Simulation summary

Hf5Si4 [P41212] was studied in rev-vdW-DF2, where its highest phonon wavenumber, LO-TO splitting not included equals 401 cm⁻¹, its zero-point energy equals 0.039 eV atom⁻¹ and its S_vib at 298 K per mole of formula units equals 271.2 J/(mol K).
*SiBr2Cl2 → *SiBrCl2 + *Br on C54-TiSi2(111) (Si-terminated) was studied in optB88-vdW//rev-vdW-DF2 (remark: the same calculation in rev-vdW-DF2 missed its lab check), where its activation energy (Ea) relative to the adsorbed reactant state equals 0.45 eV and its transition-state level on the energy profile, with the gas-phase reactant as zero equals -0.11 eV.
Within r2SCAN+rVV10, acetic acid adsorbed on amorphous HfO2 with 6.7 F per nm² (molecular adsorbate, areal density 0.84 nm⁻²) (remark: one small patch, and a learned potential made the glass; the surface is metastable, as it has a lower form; at best metastable, as a reacted form is lower in r2SCAN+rVV10; a bond of the surface opens) is found to have an E_def(surface) of 0.46 eV, an energy cost of distorting the adsorbate from its free geometry to its adsorbed geometry of 0.16 eV, an interaction energy of the deformed adsorbate and surface of -2.28 eV and a non-local van der Waals contribution to the adsorption energy of -0.20 eV.
Within DFT (r2SCAN), an O atom (bonded to 4 In; 3.02 Å from the defect) at an O vacancy (charge +2; the missing O was bonded to 4 In and 1 Zn; nearest metals Zn at 2.2 Å, In at 2.5 Å, In at 2.6 Å, In at 2.7 Å and In at 2.8 Å) in amorphous indium zinc oxide with an atomic In:Zn ratio of 5:1 (remark: such values missed their lab check; a learned potential made the glass) is found to have a ¹⁷O quadrupolar coupling constant C_Q of -2.01 MHz and a quadrupole asymmetry parameter η of 0.61.
The etch step (*Si)GeH2F → *SiF + GeH2(g) (GeH2 leaving) on hydrogen-terminated silicon (111) with one Si-H bond per top-layer atom (computational cell spanning 1.15 nm² in the surface plane) was studied in RPBE//r2SCAN+rVV10 (remark: r2SCAN+rVV10 missed its lab check on barriers; the products lie above the transition state; the saddle covers only part of the step), where its reaction barrier equals 1.41 eV and its ΔE_overall (maximum of later-state minus earlier-state energy, incl. desorption) equals 1.41 eV.
Within DFT (r2SCAN), the antiphase domain boundary on (112) in zinc selenide (ZnSe) [F-43m] (after in-plane rigid-body translation from the ideal structure, average of two inequivalent boundaries) is found to have an excess volume per unit fault area, ΔV/A of 0.331 Å.
Within DFT (r2SCAN), a substitutional Co impurity at the Si site in nickel monosilicide (NiSi) [Pnma] (remark: not checked against measurements) is found to have an E_sol(Co), μ_Co = E_bulk(Co), μ_Si = E_bulk(Si) of 1.47 eV.
the reaction CH2NC* → CHNC* + H* on Ni(111) was studied in rev-vdW-DF2 (remark: this method missed its lab check), where its activation energy (Ea) relative to the adsorbed reactant state equals 0.70 eV.
[In(C10H12N2O8)(OH)]2- in aqueous media (distorted capped trigonal prismatic, singlet, ligand bound by 2 amine N and 4 carboxyl O; ligand, in any protonation state: ethylenediaminetetraacetate) was studied in B3LYP-D4/C-PCM with no outer waters, where its shortest In–O bond distance to the ligand's carboxyl O equals 2.244 Å, its maximum bond length d(In–O) to the ligand's carboxyl oxygen equals 2.333 Å, its In–N(amine) bond length equals 2.426 Å and its r(In-OH) equals 2.102 Å.
the silyl-transfer reaction RhCl(PF3)2 + SiH2Cl2 → Rh(SiHCl2)(PF3)2 + HCl in the gas phase was studied in ωB97M-V//ωB97X-D3(BJ) (remark: not checked against measurements), where its enthalpy of the singlet transition state for step 2 of 2 relative to the separated reactants at 298 K equals -5.6 kJ/mol.
Si-O cleavage by HF(aq) in SiH(SiH3)2-OH (cluster model of Si) (associative attack at 1 molar etchant, with 3 more water molecules included explicitly) was studied in DLPNO-CCSD(T)/CBS//B3LYP-D4 plus ωB97M-V/SMD solvation (remark: this method missed its lab check; in ωB97M-V/SMD it lies below a neighboring minimum, so is no barrier from that side), where its free energy of activation from the separated reactants to the first transition state at 25 °C (Si–F bond formation with 2 hydrogen transfers) equals 73.2 kJ/mol and its ΔG‡ of TS2 (Si–O scission with 2 H transfers, 25 °C) measured from the separated reactants equals 74.7 kJ/mol.
the dissociation of gaseous Mn(O2CH)2 into Mn(O2CH) and O2CH was studied in B2GP-PLYP-D3(BJ)//ωB97X-D3(BJ) (remark: not checked against measurements), where its bond strength (BDE, 0 K) equals 5.07 eV.